Calculated properties

Calculations on the recoil ejection of Cu from the surface of (111) surface of copper, initially bare, with 9.1 hydrogen atoms added per square nanometer (θ = 0° kick along the outward normal to Cu, 5.27 eV, anchored by 9 Cu-Cu and 2 Cu-H bonds, 0.93 Å below the highest atom, 0.66 nm² cell, 0 K, single trajectory) with r2SCAN molecular dynamics yield a normal kinetic energy of the Cu atom at 132.79 fs of 0.49 eV and a normal kinetic energy of the Cu atom at 178.99 fs of 0.28 eV.